{"formula": "a single Co adatom on bare AlN(10-10)", "xc": "r2SCAN+rVV10", "remark": "functionals disagree on its spin", "distance to the nearest N atom (at its lowest site) [Å]": 1.92, "height above the clean surface's outermost atom (at its lowest site) [Å]": 1.59, "Bader charge (at its lowest site) [e]": -0.04, "magnitude of its Hirshfeld spin moment (at its lowest site) [μB]": 2.67}
{"formula": "a single Sn adatom on bare TiN(100)", "xc": "r2SCAN+rVV10", "distance to the nearest N atom (at its lowest site) [Å]": 2.18, "height above the clean surface's outermost atom (at its lowest site) [Å]": 2.05, "Bader charge (at its lowest site) [e]": -0.19, "magnitude of its Hirshfeld spin moment (at its lowest site) [μB]": 0.00}
{"formula": "a single Ru adatom on Cu(100) with a quarter monolayer of N", "xc": "r2SCAN+rVV10", "remark": "the added element's arrangement is assumed", "distance to the nearest N atom (at its lowest site) [Å]": 1.73, "height above the clean surface's outermost atom (at its lowest site) [Å]": 1.36, "Bader charge (at its lowest site) [e]": 0.72, "magnitude of its Hirshfeld spin moment (at its lowest site) [μB]": 0.47}
{"formula": "single hydrogen adatom on a bare GaN(10-10) surface", "xc": "r2SCAN+rVV10", "distance to the nearest N atom (at the easiest hop's saddle) [Å]": 1.63, "height above the clean surface's outermost atom (at the easiest hop's saddle) [Å]": 1.24, "Bader charge (at the easiest hop's saddle) [e]": -0.11, "magnitude of its Hirshfeld spin moment (at the easiest hop's saddle) [μB]": 0.16}
{"formula": "single Si atom adsorbed on the pristine β-Si3N4(0001) surface", "xc": "r2SCAN+rVV10", "remark": "the adatom is metastable, as it's lower once it enters or rearranges the surface; the program warned about an electronic state; the surface is metastable, as it has a lower form", "distance to the nearest N atom (at its lowest site) [Å]": 1.72, "height above the clean surface's outermost atom (at its lowest site) [Å]": 0.88, "Bader charge (at its lowest site) [e]": 0.94, "magnitude of its Hirshfeld spin moment (at its lowest site) [μB]": 0.00}